First-principles data

With LAK, we obtain for LuSI (space group Pmmn) a calculated band gap in LAK of 2.97 eV. Calculations on Cu$_{4}$Te$_{4}$Ti (space group P-43m) with LAK yield a calculated band gap in LAK of 1.23 eV.